DFT results

Calculations on the (110) surface of Ti2FePtSb2 (I-42d) (4.3 Å film) with LDA yield an ionization energy of 4.23 eV.

With mBEEF, we obtain for the AgLaSrSe₃(001) surface (P2₁/m, #11) (9.7 Å film) an ionization energy of 5.15 eV.

Calculations on the NiRuSrO₆(112̄0) surface (P312, #149) (10.0 Å film) with r2SCAN yield an ionization energy of 6.14 eV.

Calculations on the (100) surface of RbO4Br (Pnma) (4.7 Å film) with PBEsol+D3(BJ) yield an ionization energy of 7.48 eV.

With BEEF-vdW, we obtain for a two-dimensional crystal of YFBr₂ an ionization energy of 7.67 eV.

Calculations on the Co₂CuAs₂O₈(001) surface (P1̄, #2) (18.7 Å film) with HSE06 yield an ionization energy of 8.01 eV.

With HSE06, we obtain for the (001) surface of Mo4AlS8 (I-4m2) (4.8 Å film) an ionization energy of 5.42 eV.

Calculations on a two-dimensional crystal of SnTi₂ZrSe₈ with r2SCAN yield an ionization energy of 5.86 eV.